Calculated properties

## cubic TaN (100) with a cubic MgPd (100) overlayer
r²SCAN+rVV10 results
work of separation: 2.44 J/m²
shortest distance across: 2.16 Å
contact potential: 1.51 eV